{"formula": "Ca₃Pd₄Si₂", "sg": "C2/m", "xc": "r2SCAN", "volume [Å³ per atom]": 20.3}